Simulation summary

We ran r2SCAN meta-GGA on Al-for-Si substitution at the (101) twin interface in MnP-type NiSi (on a Si site at a distance of 2.6 Å from the grain boundary plane, 1 solute atom per 1.01 nm² of boundary) (remark: not checked against measurements) and found that its segregation energy from a substitutional site in bulk NiSi (negative if bound) is 0.18 eV.